According to rev-vdW-DF2//r2SCAN+rVV10, the reaction O-H* + Hf(NEtMe)4 → O-Hf(NEtMe)3* + HNEtMe (Hf(NEtMe)4 = tetrakis(ethylmethylamido)hafnium) at a full inhibitor layer of acetic acid (bound by AcOH + OH* → C2H3O2* + H2O; 3.4 per nm²), less one molecule per cell, on non-crystalline SiO₂ with 4.1 surface OH groups per square nanometer (surface cell area 1.45 nm²) (remark: not checked against measurements; one patch of a glass that a learned potential made; the separated products may be too high; the slab has a lower form) has a reaction energy to the fully separated products, referenced to the separated reactants of -1.32 eV.

At the r2SCAN+rVV10//rev-vdW-DF2 level, the reaction of adsorbed EtCp with adsorbed O to form cyclo[C(CHCH₃)CHCHCHCH]* and OH* on the Ru(101̄1) surface (remark: not checked against measurements) shows a reaction energy with each species adsorbed separately of -0.12 eV.

At the rev-vdW-DF2 level, *MoOBr₃ → *MoOBr₂ + *Br on Mo₃Si(110) (Si-terminated) (remark: this method puts whole depositions too far uphill) shows a reaction energy with each species adsorbed separately of -0.24 eV.

According to rev-vdW-DF2//r2SCAN+rVV10, the reaction O-H* + Ru(EtCp)2 → O-Ru(EtCp)* + EtCpH (Ru(EtCp)2 = bis(ethylcyclopentadienyl)ruthenium) at a full inhibitor layer of bis(dimethylamino)dimethylsilane (bound by SiMe2(NMe2)2 + H* → SiC4H12N* + C2H7N; 1.7 per nm²) on non-crystalline HfO₂ with 6.7 surface OH groups per square nanometer (surface cell area 1.19 nm²) (remark: not checked against measurements; a surface atom is drawn up, over an unknown barrier; one patch of a glass that a learned potential made; the separated products may be too high) has a reaction energy to the fully separated products, referenced to the separated reactants of 3.12 eV.

According to RPBE//rev-vdW-DF2, the reaction Co(Me-amd)2* + H* → Co(Me-amd)* + HMe-amd* on Co/Si-terminated CoSi(100) (HMe-amd: N,N'-dimethylacetamidine, Me-amd: N,N'-dimethylacetamidinate) (remark: this method puts whole depositions too far uphill) has a reaction energy with each species adsorbed separately of 0.38 eV.

According to rev-vdW-DF2//r2SCAN+rVV10, the reaction SiCl4 → SiCl3* + Cl* (opening one of the surface's Si-Si bonds) on Si(100)-(2×1):Cl with one Cl per dimer atom (surface cell area 1.18 nm²) (remark: not checked against measurements) has a ΔE, separated reactants → adsorbed products, annealed surface of 1.77 eV.

At the r2SCAN+rVV10//rev-vdW-DF2 level, the reaction BCl3* → BCl2* + Cl* on Mo(321) precovered with 23.4 B per nm² (1.11 nm² cell) (remark: not checked against measurements; the surface itself rearranges; the layer rearranges into a lower form than its reference; an adsorbed state may be short-lived; the layer has a lower arrangement that the search missed) shows a reaction energy with each species adsorbed separately of -0.24 eV.

At the RPBE//r2SCAN+rVV10 level, the reaction Mg(C5H5)2(g) → MgC5H5* + C5H5* (dissociative adsorption; MgC5H5 goes to the Ga atom and C5H5 to the N atom) at two bonded surface atoms (bare Ga and bare N) on clean GaN (112̄0) facet (1.14 nm² supercell) (remark: not checked against measurements; one fragment hasn't reached its own site) shows a reaction energy relative to the separated reactants of 0.50 eV.